Crystal & Space group & Case & lab value & Functional & Remark & Formation energy [eV/atom] \\
\hline
AgGa8Pt & C222 & - & - & PET-OMat-S (machine-learned potential) & - & -0.13 \\
Cs2SnCl3I3 & Fmm2 & - & - & PET-OMAD-S (machine-learned potential) & - & -1.31 \\
LaO7Si2Y & C2 & - & - & GGA-PBE & doubtful: it includes the strain energy of another functional's geometry & -3.23 \\
Hf2ZrSTe5 & Cm & - & - & optB88-vdW & doubtful: it includes the strain energy of another functional's geometry & -1.06 \\
AgMg & C2/m & - & AgMg (B2, Pm-3m): formation enthalpy -37.6 kJ/mol, or -0.195 eV/atom & GGA-PBE & - & -0.21 \\
Ge6PbSi4Sn & Cm & - & - & GGA-PBEsol & - & 0.09 \\
TiGeO4 & Cmmm & - & - & r²SCAN & - & -2.56 \\
CdHgS2 & Cm & - & - & rev-vdW-DF2 & - & -0.48 \\
Cr2MoSi6 & C222 & - & - & GGA-PBE & - & -0.36 \\
Bi3SbTe6 & Cm & sheet, 1 layer & - & r²SCAN & doubtful: it includes the strain energy of another functional's geometry & -0.21 \\
Al3PSb2 & Cm & - & - & r²SCAN & - & -0.37 \\
GeSb2Te4 & R3m & - & GeSb2Te4 (phase not stated): formation enthalpy -92 kJ/mol & rev-vdW-DF2 & - & -0.11 \\